Simulation summary

Task: estimate the r²SCAN+rVV10 result for a loss peak (mostly the O-H stretch of weakly hydrogen-bonded OH bonded to Si; the lower in wavenumber of 2 such) in the infrared difference spectrum (after less before, reacting groups only, field normal to the surface, 20 cm-1 line width) of the step O-H* + Hf(MeCp)2Me(OMe) → O-Hf(MeCp)Me(OMe)* + MeCpH on α-cristobalite SiO₂(101) slab bearing 4.9 single silanols (≡Si-OH) per square nanometer of surface (cell area 1.6 nm²) (remark: not checked against measurements; the product may have lower forms).
Answer: loss of infrared intensity per cell, expressed as that of a single line of equal height 18 km/mol